First-principles data

Formula, Case, Method, Remark, Highest harmonic wavenumber [cm-1]
PtCl4(OH)2²⁻ ion in water solution, "octahedral, singlet", B3LYP-D4/C-PCM with no outer waters, -, 3763
[Mn(OH)4(H2O)2]− in water, "octahedral, quintet", B3LYP-D4/C-PCM with no outer waters, a structure keeps a stray imaginary mode, 3840
aqueous [Zr(NH2O)(OH)3(H2O)2], "distorted pentagonal bipyramidal, singlet, ligand bound by 1 O on N and 1 amine N; ligand, in any protonation state: hydroxylamine", B3LYP-D4/C-PCM with no outer waters, -, 3858
aqueous [MnO4]⁻, "tetrahedral, singlet", B3LYP-D4/C-PCM with no outer waters, -, 943
[Fe(C5H5N)(H2O)5]³⁺ dissolved in water, "octahedral, sextet, ligand bound by 1 ring N; ligand, in any protonation state: pyridine", B3LYP-D4/C-PCM with no outer waters, -, 3801
[CeCl(OH)(H2O)6]⁺(aq), "dodecahedral, doublet", B3LYP-D4/C-PCM with no outer waters, -, 3838
aqueous [Cu(C5H5N)(H2O)2]⁺, "distorted T-shaped, singlet, ligand bound by 1 ring N; ligand, in any protonation state: pyridine", B3LYP-D4/C-PCM with no outer waters, -, 3840
SiO(C6H4O2)(OH)2²⁻ ion in water solution, "tetrahedral, singlet, ligand bound by 1 phenolic O; ligand, in any protonation state: catecholate", B3LYP-D4/C-PCM with no outer waters, -, 3819
aqueous [Ru(C2O4)(H2O)4], "octahedral, singlet, ligand bound by 2 carboxyl O; ligand, in any protonation state: oxalate", B3LYP-D4/C-PCM with no outer waters, -, 3809
[Ce(OH)4(H2O)2] (solvent: water), "distorted octahedral, singlet", B3LYP-D4/C-PCM with no outer waters, -, 3836
[In(C3H4N2)2(H2O)4]³⁺ dissolved in water, "octahedral, singlet, ligand bound by 2 ring N, protonated at ring N ×2; ligand, in any protonation state: pyrazole", B3LYP-D4/C-PCM with no outer waters, -, 3798
[Cr(OH)2(H2O)3] (solvent: water), "square pyramidal, quintet", B3LYP-D4/C-PCM with no outer waters, -, 3842